Task: estimate the HSE12+SOC result for ScZrSnN (space group P-3m1, trigonal).
Answer: electronic density of states near the Fermi level (within about 0.2 eV) 0.249 states/eV per atom

Task: estimate the DFT-PBEsol result for LaNi2PN (space group Cmcm, orthorhombic).
Answer: electronic density of states near the Fermi level (within about 0.2 eV) 0.666 states/eV per atom

Task: estimate the DFT-PBEsol result for SnGeN2 (space group I-42d) (on the lattice of ZnGeN2).
Answer: electronic density of states near the Fermi level (within about 0.2 eV) 0.273 states/eV per atom

Task: estimate the DFT (r2SCAN) result for Mo2Pb3Sb (space group Fmm2, orthorhombic) (cell parameters taken from Mo2Sn3Sb).
Answer: electronic density of states near the Fermi level (within about 0.2 eV) 0.491 states/eV per atom

Task: estimate the MS-PBEl result for SnTe3 (space group P4/mmm) (remark: doubtful).
Answer: electronic density of states near the Fermi level (within about 0.2 eV) 0.511 states/eV per atom and mean carrier speed at the Fermi energy 9.495 10⁵ m/s

Task: estimate the DFT (r2SCAN) result for Ta2Mo5 (space group I4/mmm, tetragonal).
Answer: electronic density of states near the Fermi level (within about 0.2 eV) 0.520 states/eV per atom

Task: estimate the mBEEF result for LaPtPdIn (space group R3m, rhombohedral).
Answer: electronic density of states near the Fermi level (within about 0.2 eV) 0.512 states/eV per atom and mean carrier speed at the Fermi energy 5.563 10⁵ m/s

Q: What does DFT-PBEsol give for WSi2C3 (space group P3m1)?
A: The electronic density of states near the Fermi level (within about 0.2 eV) is 0.263 states/eV per atom, the ħω_p (directional average) is 2.848 eV, the unscreened plasma energy in the basal plane is 3.236 eV, the intraband plasma energy for polarisation parallel to the c axis is 1.843 eV, the (ρλ)_avg over directions is 23.09 10⁻¹⁶ Ω m² and the basal-plane resistivity scaling figure of merit (ρ_0λ) is 18.12 10⁻¹⁶ Ω m².

Task: estimate the SCAN result for RuPdNi2Si2 (space group P4mm, tetragonal).
Answer: electronic density of states near the Fermi level (within about 0.2 eV) 0.469 states/eV per atom

Task: estimate the r2SCAN+rVV10+SOC result for Zr4ZnInN2 (space group P-6m2, hexagonal) (cell parameters taken from Ti4ZnInN2).
Answer: electronic density of states near the Fermi level (within about 0.2 eV) 0.355 states/eV per atom

Task: estimate the DFT-PBEsol result for TiMo (space group Amm2, orthorhombic).
Answer: electronic density of states near the Fermi level (within about 0.2 eV) 1.149 states/eV per atom

Task: estimate the DFT (r2SCAN) result for Au7Cu (space group Fm-3m, cubic).
Answer: electronic density of states near the Fermi level (within about 0.2 eV) 0.292 states/eV per atom

Q: What does hybrid DFT (HSE06) give for ScZn5 (space group F-43m) (on the lattice of ScCu5)?
A: The electronic density of states near the Fermi level (within about 0.2 eV) is 0.301 states/eV per atom.

Q: What does TM give for Hf2ZrVN4 (space group Pmm2) (on the lattice of Hf2ZrTaN4)?
A: The electronic density of states near the Fermi level (within about 0.2 eV) is 0.471 states/eV per atom.

Task: estimate the AM05 result for InGaTe (space group P3m1, trigonal).
Answer: electronic density of states near the Fermi level (within about 0.2 eV) 0.327 states/eV per atom and mean carrier speed at the Fermi energy 8.006 10⁵ m/s

Q: What does DFT-PBEsol give for Nb2Ta2CN3 (space group P3m1) (on the lattice of Nb2Mo2CN3)?
A: The electronic density of states near the Fermi level (within about 0.2 eV) is 0.484 states/eV per atom.

Task: estimate the DFT-PBEsol result for Ga2BNSb2 (space group Imm2).
Answer: electronic density of states near the Fermi level (within about 0.2 eV) 0.403 states/eV per atom

Task: estimate the MS1 result for diniobium carbide (space group P-3m1, trigonal) (-2.4% uniaxial deformation along [0001]).
Answer: electronic density of states near the Fermi level (within about 0.2 eV) 0.425 states/eV per atom, mean carrier speed at the Fermi energy 3.297 10⁵ m/s, E(ε) − E(0) 10.42 meV atom⁻¹ and σ (uniaxial, tension positive) -9.623 GPa

Q: What does DFT (LDA) give for Cr7Ge (space group Pm-3, cubic)?
A: The electronic density of states near the Fermi level (within about 0.2 eV) is 0.950 states/eV per atom.

Task: estimate the DFT (r2SCAN) result for In4AlAs3Sb2 (space group R3m, rhombohedral).
Answer: electronic density of states near the Fermi level (within about 0.2 eV) 0.030 states/eV per atom

Q: What does DFT (LDA) give for TiZnGe (space group P-6m2, hexagonal)?
A: The electronic density of states near the Fermi level (within about 0.2 eV) is 0.704 states/eV per atom and the mean carrier speed at the Fermi energy is 3.089 10⁵ m/s.

Q: What does r2SCAN-L give for Cu2STe (space group P-4m2) (+2.4% biaxial strain in the (100) plane, other dimensions held)?
A: The electronic density of states near the Fermi level (within about 0.2 eV) is 0.720 states/eV per atom, the mean carrier speed at the Fermi energy is 4.125 10⁵ m/s, the E(ε) − E(0) is 12.11 meV atom⁻¹ and the average in-plane stress (tensile positive) is 3.365 GPa.

Q: What does DFT (LDA) give for TiPt2SSe5 (space group P3m1, trigonal)?
A: The electronic density of states near the Fermi level (within about 0.2 eV) is 0.217 states/eV per atom.

Q: What does N12 give for In2GaNAs2 (space group P3m1)?
A: The electronic density of states near the Fermi level (within about 0.2 eV) is 0.099 states/eV per atom.

Q: What does DFT-PBEsol give for Nb2VRh (space group P4/mmm, tetragonal)?
A: The electronic density of states near the Fermi level (within about 0.2 eV) is 0.886 states/eV per atom, the mean carrier speed at the Fermi energy is 2.949 10⁵ m/s, the G_H is 50.03 GPa, the Hill-averaged Young's modulus is 139.4 GPa, the elastic modulus C11 is 276.8 GPa and the elastic modulus C12 is 203.7 GPa.

Task: estimate the optB88-vdW result for In2AsAlSb4 (space group Pm, monoclinic).
Answer: electronic density of states near the Fermi level (within about 0.2 eV) 0.081 states/eV per atom

Task: estimate the hybrid DFT (HSE06) result for Hf2SnS3Te3 (space group P3m1, trigonal).
Answer: electronic density of states near the Fermi level (within about 0.2 eV) 0.144 states/eV per atom

Task: estimate the optB88-vdW result for Mn2Nb5 (space group R-3m).
Answer: electronic density of states near the Fermi level (within about 0.2 eV) 0.830 states/eV per atom

Q: What does hybrid DFT (HSE06) give for Y2SiSe (space group R-3m, rhombohedral) (cell parameters taken from Sc2SiSe)?
A: The electronic density of states near the Fermi level (within about 0.2 eV) is 0.205 states/eV per atom and the mean carrier speed at the Fermi energy is 5.934 10⁵ m/s.

Q: What does DFT (LDA) give for Ti4InC2S (space group P-6m2, hexagonal)?
A: The electronic density of states near the Fermi level (within about 0.2 eV) is 0.292 states/eV per atom.

Q: What does DFT (LDA) give for CaAl3 (space group Fm-3m) (remark: doubtful)?
A: The electronic density of states near the Fermi level (within about 0.2 eV) is 0.585 states/eV per atom and the mean carrier speed at the Fermi energy is 7.887 10⁵ m/s.

Q: What does BLYP give for NaZr2BiTe2 (space group R-3m, rhombohedral)?
A: The electronic density of states near the Fermi level (within about 0.2 eV) is 0.445 states/eV per atom.